ZrAl2Ba3O8 (P-3m1) by r2SCAN + spin-orbit coupling → valence spin splitting 0.00 meV, valence spin splitting coefficient α 0.00 eV Å, conduction split off energy 0.071 eV, conduction spin splitting 0.00 meV, conduction spin splitting coefficient α 0.00 eV Å
Bi2Ba5O10 (Cc) by r2SCAN + spin-orbit coupling → valence spin splitting 2 meV, conduction spin splitting 0.00 meV
Mg2Ca2As3 (C2/m) by r2SCAN + spin-orbit coupling → valence spin splitting 0.00 meV, valence spin splitting coefficient α 0.00 eV Å, conduction spin splitting 0.00 meV, conduction spin splitting coefficient α 0.00 eV Å
SrGe3Se4 (Pm) by r2SCAN + spin-orbit coupling → valence spin splitting 33 meV, valence spin splitting coefficient α 0.53 eV Å, conduction spin splitting 16 meV, conduction spin splitting coefficient α 0.48 eV Å
Mg2BaH6 (P4/mmm) by r2SCAN + spin-orbit coupling → valence spin splitting 0.00 meV, valence spin splitting coefficient α 0.00 eV Å, conduction spin splitting 0.00 meV, conduction spin splitting coefficient α 0.00 eV Å
Ga2SeO6 (P42/mnm) by r2SCAN + spin-orbit coupling → valence spin splitting 0.00 meV, valence spin splitting coefficient α 0.00 eV Å, conduction spin splitting 0.00 meV, conduction spin splitting coefficient α 0.00 eV Å
C5H6ClN3O3 (P2_1/c) by r2SCAN + spin-orbit coupling → valence spin splitting 0.00 meV, valence spin splitting coefficient α 0.00 eV Å, conduction spin splitting 0.00 meV, conduction spin splitting coefficient α 0.00 eV Å
YLiKCl5 (C2/c) by r2SCAN + spin-orbit coupling → valence spin splitting 0.00 meV, valence spin splitting coefficient α 0.00 eV Å, conduction spin splitting 0.00 meV, conduction spin splitting coefficient α 0.00 eV Å
Cu4(NH3)(CN2)2 (P6_3mc) by r2SCAN + spin-orbit coupling → valence spin splitting 0.00 meV, valence spin splitting coefficient α 0.08 eV Å, conduction spin splitting 5 meV
Al2CaSiO6 (P1) by r2SCAN + spin-orbit coupling → valence spin splitting 1 meV, conduction spin splitting 0.00 meV
C8H10N2OS (P-1) by r2SCAN + spin-orbit coupling → valence spin splitting 0.00 meV, valence spin splitting coefficient α 0.00 eV Å, conduction spin splitting 0.00 meV, conduction spin splitting coefficient α 0.00 eV Å
Ag5BF8 (I-4) by r2SCAN + spin-orbit coupling → valence spin splitting 80 meV, valence spin splitting coefficient α 0.26 eV Å, conduction spin splitting 0.00 meV
Na7PaS6 (R3) by r2SCAN + spin-orbit coupling → valence spin splitting 11 meV, conduction spin splitting 3 meV
fergusonite NbYO4 by r2SCAN + spin-orbit coupling → valence spin splitting 0.00 meV, valence spin splitting coefficient α 0.00 eV Å, conduction spin splitting 0.00 meV, conduction spin splitting coefficient α 0.00 eV Å
InS (P6_3/mmc) by r2SCAN + spin-orbit coupling → valence spin splitting 0.00 meV, valence spin splitting coefficient α 0.00 eV Å, conduction spin splitting 0.00 meV, conduction spin splitting coefficient α 0.00 eV Å
Cs2La2Te3S (P3m1) by r2SCAN + spin-orbit coupling → valence spin splitting 0.00 meV, conduction spin splitting 0.00 meV
SnZnBa2Se5 (Cmc2_1) by r2SCAN + spin-orbit coupling → valence spin splitting 7 meV, valence spin splitting coefficient α 0.14 eV Å, conduction spin splitting 0.00 meV, conduction spin splitting coefficient α 0.13 eV Å
MgS2O6·6H2O (P-1) by r2SCAN + spin-orbit coupling → valence spin splitting 0.00 meV, valence spin splitting coefficient α 0.00 eV Å, conduction spin splitting 0.00 meV, conduction spin splitting coefficient α 0.00 eV Å
Ba3NF3 (P2_1/m) by r2SCAN + spin-orbit coupling → valence spin splitting 0.00 meV, valence spin splitting coefficient α 0.00 eV Å, conduction spin splitting 0.00 meV, conduction spin splitting coefficient α 0.00 eV Å
InBr2Cl (C2) by r2SCAN + spin-orbit coupling → valence spin splitting 18 meV, valence spin splitting coefficient α 0.08 eV Å, conduction spin splitting 0.00 meV, conduction spin splitting coefficient α 0.08 eV Å
Ag2NaSbCl6 (R3) by r2SCAN + spin-orbit coupling → valence spin splitting 4 meV, valence spin splitting coefficient α 0.06 eV Å, conduction spin splitting 33 meV
Cs2PbBr2Cl4 (I4/mmm) by r2SCAN + spin-orbit coupling → valence spin splitting 0.00 meV, valence spin splitting coefficient α 0.00 eV Å, conduction spin splitting 0.00 meV, conduction spin splitting coefficient α 0.00 eV Å
NaZnMoO4(OH) (Pnma) by r2SCAN + spin-orbit coupling → valence spin splitting 0.00 meV, valence spin splitting coefficient α 0.00 eV Å, conduction spin splitting 0.00 meV, conduction spin splitting coefficient α 0.00 eV Å
C14H9N3O3 (P2_1) by r2SCAN + spin-orbit coupling → valence spin splitting 0.00 meV, conduction spin splitting 0.00 meV
SrS2C2N2 (C2/c) by r2SCAN + spin-orbit coupling → valence spin splitting 0.00 meV, valence spin splitting coefficient α 0.00 eV Å, conduction spin splitting 0.00 meV, conduction spin splitting coefficient α 0.00 eV Å
LiCdPS4 (I-4) by r2SCAN + spin-orbit coupling → valence spin splitting 0.00 meV, conduction spin splitting 0.00 meV
C3H7ClOSn (P2_1/c) by r2SCAN + spin-orbit coupling → valence spin splitting 0.00 meV, valence spin splitting coefficient α 0.00 eV Å, conduction spin splitting 0.00 meV, conduction spin splitting coefficient α 0.00 eV Å
Sr4OBr6 (P6_3mc) by r2SCAN + spin-orbit coupling → valence spin splitting 0.00 meV, conduction spin splitting 0.00 meV
BiPbAgF6 (P-31c) by r2SCAN + spin-orbit coupling → valence spin splitting 0.00 meV, valence spin splitting coefficient α 0.00 eV Å, conduction spin splitting 0.00 meV, conduction spin splitting coefficient α 0.00 eV Å
C8H15N3O2S (P-1) by r2SCAN + spin-orbit coupling → valence spin splitting 0.00 meV, valence spin splitting coefficient α 0.00 eV Å, conduction spin splitting 0.00 meV, conduction spin splitting coefficient α 0.00 eV Å
vacancy-ordered double perovskite Cs2TeBr6 by r2SCAN + spin-orbit coupling → valence spin splitting 0.00 meV, valence spin splitting coefficient α 0.00 eV Å, conduction spin splitting 0.00 meV, conduction spin splitting coefficient α 0.00 eV Å
Al2Sr3P4 (Pnnm) by r2SCAN + spin-orbit coupling → valence spin splitting 0.00 meV, valence spin splitting coefficient α 0.00 eV Å, conduction spin splitting 0.00 meV, conduction spin splitting coefficient α 0.00 eV Å